Calculated properties

With ωB97M-V//ωB97X-D3(BJ), we obtain for the gas-phase insertion pathway from SiBr4 + SiF2 to SiBr3SiBrF2 a κ_Eck at 100 °C for the highest-lying TS of 1, a κ_Eck at 200 °C for the highest-lying TS of 1, a κ_Eck at 300 °C for the highest-lying TS of 1 and a κ_Eck at 400 °C for the highest-lying TS of 1. Calculations on bulk InAs (F-43m) in which Sb substitutes for 6.25% of the As (N_Sb = 1.1×10²¹ cm⁻³) (neutral dopants in a periodic supercell, lattice constants fixed at the undoped r2SCAN+rVV10 values, without SOC) with r2SCAN meta-GGA (remark: not checked against measurements) yield an energy shift of the top of the valence band on doping, with the cores of the host atoms lined up of 0.062 eV, a remaining spectral weight at the top of the valence band of 97 %, a Sb-projected weight of the valence-band edge of 10 %, a conduction-band shift ΔE_c relative to the undoped crystal, aligned at the host cores of 0.094 eV, a CBM spectral weight of 98 % and an atom-projected weight of Sb at the conduction band edge E_C of 2.5 %. With r2SCAN+rVV10, we obtain for polar o-ZrO2 co-doped on the cation sublattice with Mg (6.25%) and Nb (12.5%) (zero stress, one Zr26Nb4Mg2O64 special quasirandom structure (SQS)) a CN_eff(Nb) of 6.3, a mean interatomic distance from Nb to its bonded neighbors of 2.037 Å, a CN_eff(Zr) of 6.6, a mean interatomic distance from Zr to its bonded neighbors of 2.139 Å, a CN_eff(Mg) of 6.2 and a mean interatomic distance from Mg to its bonded neighbors of 2.151 Å. Calculations on gaseous Zn(OH) (name: hydroxozinc) with G0W0@ωB97X-D3(BJ)//ωB97X-D3(BJ) (remark: not checked against measurements) yield a negative of the energy of occupied level 1 relative to vacuum, counted from the highest, degenerate levels grouped of 8.6 eV, a negative of the energy of occupied level 2 relative to vacuum, counted from the highest, degenerate levels grouped of 10.8 eV, a negative of the energy of occupied level 3 relative to vacuum, counted from the highest, degenerate levels grouped of 11.2 eV, a negative of the energy of occupied level 4 relative to vacuum, counted from the highest, degenerate levels grouped of 11.9 eV, a negative of the energy of occupied level 5 relative to vacuum, counted from the highest, degenerate levels grouped of 15.0 eV and a negative of the energy of occupied level 6 relative to vacuum, counted from the highest, degenerate levels grouped of 17.6 eV. With HSE06 (relaxed in HSE06), we obtain for interstitial O in amorphous Ga2O3 (at a site where it rests at charge 0 as a peroxide ion, with O bonded to Ga at 1.97 Å, Ga at 1.98 Å, and O bonded to Ga at 1.94 Å, Ga at 1.95 Å) (remark: a learned potential made the glass; not checked against measurements, and a related check on crystals missed; one site in one model; includes a lasting rearrangement of the glass) an effective correlation energy U_eff of -0.77 eV. With HSE06 hybrid DFT, we obtain for a Co–Zn defect pair (Co_i–Zn_Si) in c-Si (charge 0, spin 1/2, about Cs symmetry, nucleus: Si with 4 Si at 2.33 to 2.39 Å and 1 Co at 2.46 Å, 2.46 Å from the atom with the most spin) (remark: the ground state is unsure; may be spin-contaminated; the isotropic part lacks core polarization) a ²⁹Si Fermi contact term of -21.8 MHz and an anisotropic HF interaction constant b for ²⁹Si (defined by A∥ = a + 2b) of 2.61 MHz. Calculations on a La–Al defect pair (La_Zr–Al_Zr) in monoclinic ZrO2 (P21/c) (charge -1, spin 1/2, about C1 symmetry, nucleus: La with 7 O at 2.24 to 2.52 Å, part of the defect, 2.5 Å from the atom with the most spin) with r2SCAN on HSE06 geometries (remark: this charge is never the stable one) yield an atomic spin population (Voronoi partitioning) of 0.014 electrons. With HSE06//r2SCAN+rVV10, we obtain for the TiO2-terminated (001) surface of tetragonal SrTiO3, bare before adsorbing 9.9 HCl per nm² (in-plane supercell area: 1.21 nm2) (remark: a rebuilt layer, which a real surface needn't reach) a vacuum potential energy step change from the unmodified surface, relative to the deep-slab potential of 1.81 eV.